First-principles data

crystal; system; theory; remark; energy of the heaped or upright form less the flat-lying form [eV]
Fe_2 cluster on α-cristobalite SiO2(101) (2.4 OSiMe3/nm², 2.4 OH/nm²); adsorbed without reacting with the surface; r2SCAN+rVV10; "this method missed its lab check; may include a change of the surface itself; an atom lies within the surface; rests on an intact structure that is metastable against reacting with the surface; the flat form isn't level"; 0.08